According to r2SCAN+D3(BJ), ordered Cs$_{1.5}$Rb$_{0.5}$Te in P$\bar{4}$m2, tetragonal has an E$_f$ of -1.23 eV atom⁻¹.